Relaxed structures from a DFT study of Al(C2H5)(dmap) adsorbed on Al/Cu-terminated θ-CuAl2(101)

They can include metastable forms and reference structures, such as a clean host or a free molecule. Learned potentials proposed many of the starting structures, and made any amorphous part.

A slab (Al65C7Cu32H17NO), relaxed in rev-vdW-DF2 with the first 40 atoms held:
123
Lattice="14.366 0 0 -5.9777 13.0633 0 0 0 25" pbc="T T F"
Al 4.841 0.175 6
Al 9.481 1.808 6
Al -0.245 3.441 6
Al 4.395 5.074 6
Al 9.035 6.707 6
Al -0.691 8.339 6
Al 3.949 9.972 6
Al 8.589 11.605 6
Cu 0.677 1.055 6.348
Cu 5.317 2.688 6.348
Cu 9.958 4.321 6.348
Cu 0.232 5.954 6.348
Cu 4.872 7.587 6.348
Cu 9.512 9.22 6.348
Cu -0.214 10.852 6.348
Cu 4.426 12.485 6.348
Al 12.49 0.901 6.696
Al 2.764 2.534 6.696
Al 7.404 4.167 6.696
Al -2.322 5.8 6.696
Al 2.318 7.433 6.696
Al 6.958 9.066 6.696
Al -2.768 10.699 6.696
Al 1.872 12.332 6.696
Al 7.045 1.556 7.896
Al 11.685 3.189 7.896
Al 1.959 4.822 7.896
Al 6.599 6.455 7.896
Al -3.127 8.088 7.896
Al 1.513 9.721 7.896
Al 6.153 11.353 7.896
Al -3.573 12.986 7.896
Cu 4.492 1.402 8.244
Cu 9.132 3.035 8.244
Cu -0.594 4.668 8.244
Cu 4.046 6.301 8.244
Cu 8.686 7.934 8.244
Cu -1.04 9.567 8.244
Cu 3.6 11.2 8.244
Cu 8.24 12.833 8.244
Al 10.041 0.645 8.588
Al 0.306 2.265 8.606
Al 4.96 3.915 8.584
Al 9.588 5.541 8.592
Al -0.131 7.168 8.584
Al 4.508 8.807 8.584
Al 9.151 10.441 8.586
Al -0.579 12.078 8.579
Al 2.746 2.512 9.731
Al 12.47 0.849 9.766
Al 7.388 4.114 9.773
Al -2.341 5.736 9.775
Al 2.304 7.387 9.759
Al 6.936 9.01 9.767
Al -2.784 10.646 9.78
Al 1.855 12.287 9.752
Cu 8.276 1.729 10.148
Cu 3.193 5.005 10.135
Cu -1.891 8.245 10.139
Cu 2.747 9.891 10.142
Cu 7.383 11.53 10.145
Cu 3.632 0.114 10.154
Cu -1.444 3.354 10.155
Cu 7.822 6.62 10.151
Al 5.723 1.538 10.51
Al 10.369 3.149 10.507
Al 0.637 4.798 10.495
Al 5.273 6.424 10.508
Al 9.916 8.015 10.489
Al 0.197 9.68 10.509
Al 4.828 11.315 10.5
Al -4.877 12.957 10.544
Al 9.954 0.579 11.646
Al -0.207 7.114 11.648
Al 4.434 8.749 11.65
Al 9.082 10.363 11.562
Al -0.624 12.019 11.592
Al 0.289 2.218 11.652
Al 4.857 3.851 11.66
Al 9.512 5.465 11.652
Cu 7.432 0.351 12.039
Cu 12.091 1.971 12.041
Cu 2.339 3.64 12.004
Cu 6.975 5.24 12.043
Cu -2.741 6.859 12.044
Cu 1.904 8.512 12.034
Cu 6.551 10.138 12.036
Cu -3.13 11.745 12.033
Al 2.311 6.117 12.349
Al -2.839 9.328 12.339
Al 1.913 11.029 12.326
Al 6.452 12.63 12.332
Al 2.953 1.309 12.357
Al 7.393 2.849 12.357
Al 12.042 4.469 12.357
Al 6.944 7.742 12.353
O 3.406 1.017 14.165
H 0.705 0.322 14.27
H -0.433 9.723 14.346
Al -2.432 12.206 14.269
H 8.754 11.667 14.567
H 1.877 2.193 14.918
H -0.016 12.146 14.965
C -5.306 12.607 15.045
H 3.927 3.527 15.083
C 2.796 1.705 15.291
C -0.603 10.098 15.371
C -0.893 11.606 15.373
N -3.968 12.431 15.663
C 3.738 2.756 15.844
H -1.439 9.509 15.785
H 8.319 12.887 15.813
H 0.299 9.841 15.951
H 4.698 2.3 16.13
H -4.304 10.395 16.106
C 2.45 0.628 16.329
H -0.989 11.97 16.414
C -4.028 11.316 16.637
H 3.295 3.244 16.726
H 3.345 0.388 16.923
H 1.664 0.99 17.016
H -3.045 11.18 17.105
H -4.782 11.521 17.414

A slab (Al65C7Cu32H17NO), relaxed in rev-vdW-DF2 with the first 40 atoms held:
123
Lattice="14.366 0 0 -5.9777 13.0633 0 0 0 25" pbc="T T F"
Al 4.841 0.175 6
Al 9.481 1.808 6
Al -0.245 3.441 6
Al 4.395 5.074 6
Al 9.035 6.707 6
Al -0.691 8.339 6
Al 3.949 9.972 6
Al 8.589 11.605 6
Cu 0.677 1.055 6.348
Cu 5.317 2.688 6.348
Cu 9.958 4.321 6.348
Cu 0.232 5.954 6.348
Cu 4.872 7.587 6.348
Cu 9.512 9.22 6.348
Cu -0.214 10.852 6.348
Cu 4.426 12.485 6.348
Al 12.49 0.901 6.696
Al 2.764 2.534 6.696
Al 7.404 4.167 6.696
Al -2.322 5.8 6.696
Al 2.318 7.433 6.696
Al 6.958 9.066 6.696
Al -2.768 10.699 6.696
Al 1.872 12.332 6.696
Al 7.045 1.556 7.896
Al 11.685 3.189 7.896
Al 1.959 4.822 7.896
Al 6.599 6.455 7.896
Al -3.127 8.088 7.896
Al 1.513 9.721 7.896
Al 6.153 11.353 7.896
Al -3.573 12.986 7.896
Cu 4.492 1.402 8.244
Cu 9.132 3.035 8.244
Cu -0.594 4.668 8.244
Cu 4.046 6.301 8.244
Cu 8.686 7.934 8.244
Cu -1.04 9.567 8.244
Cu 3.6 11.2 8.244
Cu 8.24 12.833 8.244
Al 10.039 0.635 8.589
Al 0.32 2.288 8.57
Al 4.95 3.906 8.59
Al 9.588 5.548 8.587
Al -0.134 7.181 8.582
Al 4.487 8.805 8.582
Al 9.14 10.441 8.595
Al -0.581 12.073 8.584
Al 12.477 0.887 9.743
Al 6.932 8.999 9.731
Al 2.749 2.484 9.757
Al 7.383 4.117 9.764
Al -2.335 5.768 9.753
Al 2.295 7.381 9.767
Al -2.782 10.645 9.768
Al 1.847 12.275 9.765
Cu 3.64 0.09 10.146
Cu 8.264 1.735 10.141
Cu -1.455 3.384 10.127
Cu 3.183 4.992 10.142
Cu 7.826 6.62 10.144
Cu 2.734 9.888 10.15
Cu -1.895 8.258 10.156
Cu 7.388 11.543 10.185
Al 5.717 1.519 10.502
Al 10.358 3.183 10.488
Al 0.629 4.8 10.512
Al 5.269 6.413 10.504
Al 9.923 8.038 10.504
Al 0.186 9.687 10.51
Al 4.824 11.282 10.506
Al -4.877 12.948 10.503
Al 10.001 0.591 11.516
Al 0.245 2.215 11.58
Al 4.862 3.841 11.646
Al 4.414 8.725 11.645
Al 9.079 10.361 11.639
Al -0.649 12.017 11.648
Al 9.501 5.488 11.66
Al -0.209 7.111 11.655
Cu 7.451 0.344 12.029
Cu 12.09 2.029 12.007
Cu 2.34 3.61 12.027
Cu 6.973 5.237 12.036
Cu -2.739 6.866 12.045
Cu 1.891 8.507 12.044
Cu 6.534 10.09 11.968
Cu -3.181 11.772 12.04
Al 2.77 1.22 12.341
Al 7.361 2.841 12.337
Al 2.324 6.118 12.343
Al 6.946 7.725 12.342
Al 6.502 12.642 12.315
Al 12.003 4.472 12.355
Al -2.782 9.372 12.352
Al 1.852 11.007 12.352
O 6.758 12.866 14.168
Al 12.757 1.699 14.264
H 9.883 0.435 14.381
H 0.225 4.307 14.385
H 9.604 2.174 14.616
H 5.166 11.708 14.83
H 0.821 1.903 14.885
H 7.182 10.309 15.002
C 9.9 1.245 15.122
C 6.091 12.152 15.244
C -0.078 2.36 15.341
C 0.108 3.883 15.397
N 11.261 1.407 15.69
C 6.983 11.052 15.787
H 9.177 1.014 15.924
H -0.753 4.396 15.857
H 1.006 4.177 15.966
H 7.941 11.471 16.128
H 10.933 3.432 16.19
C 11.726 0.134 16.313
H -0.114 1.942 16.366
H 6.494 10.539 16.63
C 11.23 2.5 16.691
H 12.631 0.365 16.895
H 4.979 12.808 17.004
H 12.226 2.631 17.131
H 10.501 2.272 17.486

A slab (Al65C7Cu32H17NO), relaxed in rev-vdW-DF2 with the first 40 atoms held:
123
Lattice="14.366 0 0 -5.9777 13.0633 0 0 0 25" pbc="T T F"
Al 4.841 0.175 6
Al 9.481 1.808 6
Al -0.245 3.441 6
Al 4.395 5.074 6
Al 9.035 6.707 6
Al -0.691 8.339 6
Al 3.949 9.972 6
Al 8.589 11.605 6
Cu 0.677 1.055 6.348
Cu 5.317 2.688 6.348
Cu 9.958 4.321 6.348
Cu 0.232 5.954 6.348
Cu 4.872 7.587 6.348
Cu 9.512 9.22 6.348
Cu -0.214 10.852 6.348
Cu 4.426 12.485 6.348
Al 12.49 0.901 6.696
Al 2.764 2.534 6.696
Al 7.404 4.167 6.696
Al -2.322 5.8 6.696
Al 2.318 7.433 6.696
Al 6.958 9.066 6.696
Al -2.768 10.699 6.696
Al 1.872 12.332 6.696
Al 7.045 1.556 7.896
Al 11.685 3.189 7.896
Al 1.959 4.822 7.896
Al 6.599 6.455 7.896
Al -3.127 8.088 7.896
Al 1.513 9.721 7.896
Al 6.153 11.353 7.896
Al -3.573 12.986 7.896
Cu 4.492 1.402 8.244
Cu 9.132 3.035 8.244
Cu -0.594 4.668 8.244
Cu 4.046 6.301 8.244
Cu 8.686 7.934 8.244
Cu -1.04 9.567 8.244
Cu 3.6 11.2 8.244
Cu 8.24 12.833 8.244
Al 10.039 0.635 8.59
Al 0.32 2.288 8.571
Al 4.951 3.906 8.59
Al 9.588 5.548 8.587
Al -0.134 7.181 8.582
Al 4.487 8.805 8.582
Al 9.142 10.44 8.595
Al -0.58 12.073 8.585
Al 12.476 0.887 9.743
Al 6.932 8.999 9.731
Al 2.75 2.483 9.757
Al 7.384 4.117 9.765
Al -2.335 5.768 9.753
Al 2.296 7.381 9.767
Al -2.781 10.645 9.768
Al 1.847 12.275 9.765
Cu 3.64 0.09 10.146
Cu 8.266 1.734 10.141
Cu -1.455 3.384 10.128
Cu 3.183 4.992 10.142
Cu 7.826 6.62 10.144
Cu 2.734 9.888 10.149
Cu -1.895 8.258 10.156
Cu 7.39 11.54 10.181
Al 5.719 1.518 10.503
Al 10.359 3.181 10.488
Al 0.629 4.801 10.511
Al 5.269 6.413 10.505
Al 9.923 8.037 10.503
Al 0.186 9.687 10.51
Al 4.824 11.284 10.508
Al -4.876 12.947 10.503
Al 10.005 0.59 11.521
Al 0.245 2.216 11.579
Al 4.863 3.84 11.647
Al 4.415 8.726 11.644
Al 9.08 10.36 11.636
Al -0.648 12.017 11.648
Al 9.5 5.487 11.659
Al -0.209 7.112 11.655
Cu 7.454 0.344 12.03
Cu 12.089 2.029 12.012
Cu 2.341 3.61 12.027
Cu 6.973 5.237 12.037
Cu -2.739 6.866 12.045
Cu 1.892 8.507 12.044
Cu 6.534 10.091 11.968
Cu -3.18 11.772 12.04
Al 2.771 1.219 12.341
Al 7.368 2.841 12.339
Al 2.324 6.118 12.343
Al 6.945 7.726 12.343
Al 6.528 12.643 12.308
Al 12 4.472 12.355
Al -2.781 9.372 12.352
Al 1.854 11.006 12.351
O 6.833 12.863 14.152
Al 12.774 1.693 14.263
H 9.965 0.292 14.402
H 0.18 4.342 14.368
H 9.596 2.012 14.642
H 0.833 1.958 14.885
H 5.333 11.614 14.856
H 7.432 10.342 14.987
C 9.946 1.1 15.144
C 6.237 12.117 15.246
C -0.077 2.396 15.338
C 0.072 3.923 15.383
N 11.301 1.331 15.701
H -0.802 4.419 15.838
C 7.208 11.077 15.773
H 9.243 0.83 15.952
H 0.963 4.242 15.95
H 8.147 11.556 16.087
H 10.876 3.336 16.204
C 11.834 0.082 16.319
H -0.102 1.985 16.366
H 6.773 10.541 16.631
C 11.225 2.421 16.702
H 12.732 0.358 16.892
H 5.114 12.72 17.02
H 12.217 2.603 17.131
H 10.516 2.158 17.504

A slab (Al65C7Cu32H17NO), relaxed in rev-vdW-DF2 with the first 40 atoms held:
123
Lattice="14.366 0 0 -5.9777 13.0633 0 0 0 25" pbc="T T F"
Al 4.841 0.175 6
Al 9.481 1.808 6
Al -0.245 3.441 6
Al 4.395 5.074 6
Al 9.035 6.707 6
Al -0.691 8.339 6
Al 3.949 9.972 6
Al 8.589 11.605 6
Cu 0.677 1.055 6.348
Cu 5.317 2.688 6.348
Cu 9.958 4.321 6.348
Cu 0.232 5.954 6.348
Cu 4.872 7.587 6.348
Cu 9.512 9.22 6.348
Cu -0.214 10.852 6.348
Cu 4.426 12.485 6.348
Al 12.49 0.901 6.696
Al 2.764 2.534 6.696
Al 7.404 4.167 6.696
Al -2.322 5.8 6.696
Al 2.318 7.433 6.696
Al 6.958 9.066 6.696
Al -2.768 10.699 6.696
Al 1.872 12.332 6.696
Al 7.045 1.556 7.896
Al 11.685 3.189 7.896
Al 1.959 4.822 7.896
Al 6.599 6.455 7.896
Al -3.127 8.088 7.896
Al 1.513 9.721 7.896
Al 6.153 11.353 7.896
Al -3.573 12.986 7.896
Cu 4.492 1.402 8.244
Cu 9.132 3.035 8.244
Cu -0.594 4.668 8.244
Cu 4.046 6.301 8.244
Cu 8.686 7.934 8.244
Cu -1.04 9.567 8.244
Cu 3.6 11.2 8.244
Cu 8.24 12.833 8.244
Al 10.034 0.634 8.588
Al 0.318 2.287 8.571
Al 4.95 3.906 8.591
Al 9.589 5.548 8.588
Al -0.132 7.182 8.582
Al 4.489 8.805 8.583
Al 9.145 10.44 8.593
Al -0.579 12.073 8.585
Al 12.47 0.888 9.737
Al 6.932 9.002 9.734
Al 2.749 2.483 9.759
Al 7.384 4.116 9.767
Al -2.334 5.767 9.754
Al 2.297 7.377 9.773
Al -2.78 10.645 9.768
Al 1.848 12.275 9.765
Cu 3.643 0.09 10.146
Cu 8.267 1.733 10.142
Cu -1.457 3.384 10.13
Cu 3.183 4.991 10.145
Cu 7.825 6.622 10.145
Cu 2.737 9.888 10.148
Cu -1.895 8.258 10.156
Cu 7.394 11.538 10.173
Al 5.721 1.519 10.506
Al 10.356 3.182 10.488
Al 0.628 4.798 10.512
Al 5.267 6.414 10.508
Al 9.924 8.036 10.503
Al 0.189 9.686 10.509
Al 4.829 11.293 10.514
Al -4.872 12.942 10.498
Al 10.015 0.587 11.526
Al 0.243 2.208 11.573
Al 4.42 8.733 11.642
Al 9.083 10.358 11.634
Al -0.644 12.017 11.649
Al 4.863 3.839 11.65
Al 9.499 5.488 11.66
Al -0.21 7.111 11.655
Cu 7.46 0.344 12.032
Cu 12.078 2.028 12.009
Cu 2.337 3.607 12.031
Cu 6.972 5.239 12.038
Cu -2.74 6.866 12.045
Cu 1.896 8.504 12.043
Cu 6.537 10.104 11.974
Cu -3.177 11.771 12.041
Al 2.774 1.217 12.338
Al 7.377 2.843 12.343
Al 6.947 7.733 12.342
Al 1.859 11.005 12.35
Al 6.609 12.667 12.302
Al 12 4.471 12.358
Al 2.303 6.107 12.355
Al -2.779 9.372 12.353
O 6.971 12.898 14.136
Al 12.779 1.725 14.263
H 10.098 0.118 14.391
H 0.408 3.223 14.514
H 9.585 1.794 14.68
H 5.574 11.534 14.836
H 7.754 10.411 14.931
C 10.014 0.902 15.155
C 6.444 12.096 15.226
H 1.313 0.943 15.285
C -0.118 2.61 15.271
N 11.349 1.231 15.714
C 7.489 11.119 15.729
H 9.343 0.551 15.958
C 0.913 1.709 15.97
H -0.523 3.354 15.982
H 8.398 11.653 16.043
C 11.977 0.018 16.313
H 1.775 2.284 16.347
H 10.794 3.196 16.257
H 7.098 10.542 16.582
C 11.185 2.289 16.739
H 0.486 1.174 16.835
H 12.859 0.354 16.881
H 5.298 12.595 17.015
H 12.156 2.517 17.195
H 10.478 1.962 17.519
